trigonal ZrTi₃Bi₂P₂ (P3m1) / DFT (PBEsol) / bulk modulus 115 GPa
rhombohedral BiBr₃ (R-3) / rVV10 / bulk modulus 13 GPa
tetragonal Y₃CoO (P4/mbm) / DFT (PBEsol) / bulk modulus 96 GPa
hexagonal Ta₂V₃N₅ (P-6m2) / SevenNet-l3i5 (machine-learned potential) / bulk modulus 304 GPa